DFT results

calcium cadmium oxide (CaCdO₂) (space group P4/mmm)
functional: TASK
calculated excess of the least direct gap over the band gap in TASK: 0.89 eV

SnGeSiO₆ (space group P312)
functional: TASK
calculated excess of the least direct gap over the band gap in TASK: 0.10 eV